Calculated properties

c-boron nitride, chlorine-on-nitrogen substitution, charge +1, 1 unpaired electron
functional: HSE06
distance from Cl to B (the 3 nearest B): 1.82 Å
stretching force constant between Cl and B (the 3 nearest B): 8.1 eV/Å²
distance from Cl to B (the 4th nearest B): 2.10 Å
stretching force constant between Cl and B (the 4th nearest B): 4.2 eV/Å²